{"formula": "Na2Lu2S3O", "sg": "C2", "xc": "HSE06 hybrid DFT", "remark": "doubtful: the cell's symmetry or starting geometry may have kept it from a lower structure", "mixing energy relative to NaLuO2 and NaLuS2 in the I41/amd structure [meV atom⁻¹]": 129.2}
{"formula": "infinite-layer CaCuO2", "case": "Sn replacing Cu (SnCu), 12.5% Sn", "xc": "HSE06 hybrid DFT", "mean density of states in a window of roughly ±0.4 eV centred on EF [states/eV per atom]": 0.073}